Calculated properties

* Pb2Mn7O9 (Immm): r2SCAN+U density 6.77 g/cc, formation energy ΔEcp relative to the most competing phases 66 meV per atom, electronic DOS g(EF) 0.19 per eV per atom
* RbNbCl₃ (P6₃/mmc, no. 194): r2SCAN+rVV10 average volume per atom 25.7 A^3/atom
* WNi₄ (I4/m, no. 87): PBE E_f -0.11 eV/atom
* B₄CO₄ (Cc, no. 9): r²SCAN calculated VBM–CBM gap 7.34 eV
* scheelite-type SrZnF₄: G0W0 from r2SCAN (with r2SCAN's spin-orbit coupling added) calculated G0W0+SOC direct band gap 9.68 eV, smallest vertical gap minus band gap by single-shot GW including spin-orbit effects 0.00 eV
* NaCd₂InS₄ (R3̄m, no. 166): r2SCAN+rVV10 E_f -0.93 eV/atom
* Fe₂O₃ (C2/c, no. 15): r2SCAN+U E_f -1.61 eV/atom [experimental value: Fe2O3 (α, R-3c): formation enthalpy -824.2 kJ/mol (298 K)]
* CoI₂ (Pmc2₁, no. 26): r2SCAN+rVV10 magnetic moment 0.00 μB per atom
* RbAgC2 (P4/mmm), start: r²SCAN: GW (G0W0 from r2SCAN) calculated VBM–CBM gap 4.59 eV
* MnNi₂Be₂ (I4mm, no. 107): r2SCAN+rVV10 E_f -0.31 eV/atom
* Tl₃Be₂Br₁₁ (P321, no. 150): DD-RSH-CAM with spin-orbit coupling calculated VBM–CBM gap 2.54 eV
* Ca6La2O9 (P-31m): r²SCAN magnetic moment 0.00 μB per atom
* TiSnO₃ (R3̄, no. 148): PBE E_f -2.35 eV/atom
* CuFeF₆ (R3̄, no. 148): PBE density 3.58 g/cc, formation energy ΔEcp relative to the most competing phases -38 meV per atom, cohesion energy 3.75 eV/atom, electronic DOS g(EF) 0.07 per eV per atom
* Cs₂NaIrH₆ (Fm3̄m, no. 225): PBE E_f -0.29 eV/atom
* (C₂H₄O)₂(Cl₂) (P1̄, no. 2): r2SCAN+D4 average volume per atom 11.2 A^3/atom